Computed values

With AM05+SOC, we obtain for fluorite-type nickel disilicide a density of states within about 0.2 eV of the Fermi energy of 0.301 states/eV per atom and an average Fermi velocity of 6.770 10⁵ m/s.
Calculations on Zn3InAlO6 (space group R3m) with LDA yield a calculated minimum vertical band gap of 1.598 eV.
Calculations on In4PAs2Sb (space group Pmm2) (-2.4% biaxial strain in the (001) plane) with GFN1-xTB (tight binding) yield a strain energy of 4.990 meV atom⁻¹ and a direction-averaged in-plane stress σip (positive for tension) of -1.178 GPa.
Calculations on a freestanding sheet of ReWNbS6 (biaxial in-plane strain ε = +2.4%) with HSE06@PBE yield an electron affinity of 4.43 eV.
Calculations on WMoSi4 (space group P2) with r2SCAN yield a calculated Eg of 0.00 eV.
Calculations on a freestanding sheet of TiPO3 with LDA (remark: doubtful) yield a total density of states (TDOS) at EF of 0.513 states/eV per atom, a spin polarization near EF of -11.74 % and a maximum local spin moment of 0.752 Bohr magnetons.
With PBEsol, we obtain for Ni9Fe2Mn (space group P-3m1, #164) (under uniaxial strain of -1.5% in the [11-20] direction) a total magnetic moment per atom of 1.19 μ_B/atom.
Calculations on Pb3Se2Te (space group C2/m, #12) (ε_biax = +2% in the (001) plane, all other strains zero) with LDA yield a mean nearest-neighbour (NN) spacing of 3.072 angstrom, a min. Te–1NN distance of 3.186 angstrom and a distance from Te to its farthest first-shell neighbor of 3.202 angstrom.
With PBE+D3(BJ), we obtain for WMo3S6Se2 (space group Cm) (at 2 GPa) a harmonic mean of the directional hole effective masses of 0.700 m0.
Calculations on WSn2O5 (space group C2/m, #12) with PBEsol yield an average Sn-site bond length (first coordination sphere) of 2.338 angstrom.
With LDA, we obtain for CdI2-type hafnium(IV) selenide (under biaxial strain of +1% in the (0001) plane) a strain energy of 1.821 meV atom⁻¹ and a direction-averaged in-plane stress σip (positive for tension) of 1.423 GPa.
Calculations on WNb3O8 (space group Cmmm, #65) with rSCAN yield a density of states within about 0.4 eV of the Fermi energy of 0.410 states/eV per atom.
Calculations on ordered Mg0.75Zn0.25O (space group C2/m, #12) (C2/m ordering, 46% unlike pairs) with LDA yield an enthalpy of formation of -2.81 eV per atom.
Measurements on ZrN (Fm-3m) find a bulk modulus of 248 GPa. Calculations on rock-salt zirconium(III) nitride (space group Fm-3m, #225) with PBEsol yield a K0 of 270 GPa.
With r2SCAN, we obtain for Al2PtLi (space group Fm-3m, #225) a density of states within about 0.2 eV of the Fermi energy of 0.228 states/eV per atom and an average Fermi velocity of 10.50 10⁵ m/s.
When MoC (phase not stated) is measured, the formation enthalpy is -2 kcal/mol (298 K). With SevenNet-l3i5 (machine-learned potential), we obtain for molybdenum monocarbide (MoC) (space group P63/mmc, #194) an enthalpy of formation of -0.01 eV per atom.
With PBEsol, we obtain for Nb2O5 (space group Pmm2) (-0.8% biaxial strain in the (010) plane) a distance from O to its farthest first-shell neighbor of 2.128 angstrom and an εzz (z normal to the (010) plane) of 0.518 %.
Calculations on PdPtTe4 (space group P21/c, #14) (+2.4% uniaxial deformation along [001], cell otherwise fixed) with r2SCAN yield a strain energy of 5.038 meV atom⁻¹ and a uniaxial tensile stress (negative in compression) of 2.624 GPa.
With rSCAN, we obtain for CoPd2Si6 (space group P-3m1) a density of states within about 0.2 eV of the Fermi energy of 0.181 states/eV per atom.
With r2SCAN+rVV10, we obtain for SrSeO3 (space group P21/m) a K0 of 63 GPa.
Experimentally, SnO2 (P42/mnm) has a band gap of 3.6 eV (n-type). With HSE06@PBE, we obtain for tin(IV) oxide (SnO2) (space group I4/m, #87) a calculated Eg of 3.24 eV.
Experimentally, CuI (P63mc) has a = 4.31 Å (hP4). Experimentally, CuI (marshite, sphalerite type, F-43m) has a density of 5.71 g/cm³ (299 K, X-ray diffraction). Calculations on wurtzite copper monoiodide (space group P63mc, #186) with PBE yield a lattice constant a of 4.288 angstrom, a lattice parameter c of 7.059 angstrom, a density ρ of 5.627 g/cm^3, a mean nearest-neighbour (NN) spacing of 2.631 angstrom, a min. I–1NN distance of 2.631 angstrom and a distance from I to its farthest first-shell neighbor of 2.633 angstrom.
With PET-OMAD-S (machine-learned potential), we obtain for ordered Hf0.5Zr0.5C (space group P4/mmm, #123) a lowest zone-center optical phonon frequency (negative if imaginary) of 162.8 cm-1.
With PET-OMAD-S (machine-learned potential), we obtain for α-hafnium metal (remark: without LO-TO splitting) a highest phonon wavenumber at q = 0 (without LO–TO splitting) of 115 cm-1.